MS2 run on trigonal Lu2O9Sc3Y (P3m1, No. 156), -1.5% biaxial strain in the (0001) plane (remark: doubtful: the cell isn't fully relaxed) finished: reciprocal of the direction-averaged inverse hole effective mass = 1.016 m_e, E(ε) − E(0) = 5.459 meV/atom, average in-plane stress (tensile positive) = -4.966 GPa
GLLB-SC run on tungsten disulfide, two-dimensional crystal, -1% biaxial strain in its plane finished: reciprocal of the direction-averaged inverse hole effective mass = 0.421 m_e
r2SCAN run on rhombohedral KNbO3 (R3m), -0.5% uniaxial strain along [11-20] (remark: doubtful) finished: reciprocal of the direction-averaged inverse hole effective mass = 1.585 m_e
r2SCAN run on orthorhombic lutetium niobate (Cmmm, No. 65) (remark: doubtful) finished: reciprocal of the direction-averaged inverse hole effective mass = 2.573 m_e
r2SCAN+D3(BJ) run on Cd2I3Cl (R-3m), -0.8% biaxial strain in the (0001) plane (remark: doubtful) finished: reciprocal of the direction-averaged inverse hole effective mass = 0.810 m_e
r2SCAN+D3(BJ) run on ZrPtS4 (P2/m), -0.75% biaxial strain in the (100) plane finished: reciprocal of the direction-averaged inverse hole effective mass = 0.640 m_e, E(ε) − E(0) = 1.166 meV/atom, average in-plane stress (tensile positive) = -1.158 GPa
PBE run on tetragonal CuLi2NaSe4Ti (P-42m, No. 111), -1% biaxial strain in the (001) plane (remark: doubtful) finished: reciprocal of the direction-averaged inverse hole effective mass = 1.532 m_e
LDA run on wurtzite AlN (P63mc) finished: reciprocal of the direction-averaged inverse hole effective mass = 0.660 m_e
PBEsol run on tetragonal sodium thioarsenate (P-42_1c, No. 114) finished: reciprocal of the direction-averaged inverse hole effective mass = 1.019 m_e
rev-vdW-DF2 run on monoclinic Ge7S2Se6Sn (Pm, No. 6), -1.6% biaxial strain in the (001) plane finished: reciprocal of the direction-averaged inverse hole effective mass = 0.449 m_e, E(ε) − E(0) = 3.959 meV/atom, average in-plane stress (tensile positive) = -1.670 GPa
PBEsol run on tetragonal O6RbScTi2 (I-42m, No. 121) finished: reciprocal of the direction-averaged inverse hole effective mass = 1.067 m_e
PBEsol run on orthorhombic Cl2Li5PS4 (Amm2, No. 38), +0.5% biaxial strain in the (001) plane finished: reciprocal of the direction-averaged inverse hole effective mass = 1.411 m_e, E(ε) − E(0) = 0.155 meV/atom, average in-plane stress (tensile positive) = 0.331 GPa
PBE run on cubic potassium hexabromoselenate (Fm-3m, No. 225), at 2 GPa (remark: doubtful) finished: reciprocal of the direction-averaged inverse hole effective mass = 0.945 m_e
r2SCAN+D3(BJ) run on trigonal selenium (P3_121, No. 152), +2% uniaxial strain along [11-20] (remark: doubtful) finished: reciprocal of the direction-averaged inverse hole effective mass = 0.392 m_e [experiment: unstrained Se (trigonal, P3121): hole mass 1.4 m_e (density-of-states)]
LDA run on trigonal Al4SSe3 (P3m1, No. 156) finished: reciprocal of the direction-averaged inverse hole effective mass = 0.465 m_e
PBEsol run on tetragonal HfO8TiZr2 (I-4, No. 82) finished: reciprocal of the direction-averaged inverse hole effective mass = 1.572 m_e
PBE run on WMoS2Se2 (P-6m2) finished: reciprocal of the direction-averaged inverse hole effective mass = 0.755 m_e
PBE run on rhombohedral Li2NbO6Ta (R3, No. 146) finished: reciprocal of the direction-averaged inverse hole effective mass = 1.831 m_e
PBE+D4 run on orthorhombic tridymite (SiO2) (C2221), +4.5% uniaxial strain along [010], other dimensions held finished: reciprocal of the direction-averaged inverse hole effective mass = 3.131 m_e
PBEsol run on cubic O6Pb2ScTa (Fm-3m, No. 225) finished: reciprocal of the direction-averaged inverse hole effective mass = 0.458 m_e
PBE run on ZrGeO4 (Cmmm) finished: reciprocal of the direction-averaged inverse hole effective mass = 1.769 m_e, shear modulus (VRH average) = 102.3 GPa, Hill-averaged Young's modulus = 261.8 GPa, VRH Poisson's ratio = 0.280, polycrystalline longitudinal sound velocity = 7.803 km/s
PBE run on CaZnO2 (P-6m2) finished: reciprocal of the direction-averaged inverse hole effective mass = 1.160 m_e, shear modulus (VRH average) = 33.94 GPa, Hill-averaged Young's modulus = 91.49 GPa, single-crystal elastic constant C11 = 129.2 GPa, single-crystal elastic constant C12 = 100.3 GPa
PBEsol+D3 run on MgSiO3 (R32), -2.4% uniaxial strain along [1-100] (remark: doubtful) finished: reciprocal of the direction-averaged inverse hole effective mass = 2.574 m_e
PBEsol run on β-AlGaO3, -1% biaxial strain in the (001) plane finished: reciprocal of the direction-averaged inverse hole effective mass = 3.323 m_e, E(ε) − E(0) = 2.525 meV/atom, average in-plane stress (tensile positive) = -3.638 GPa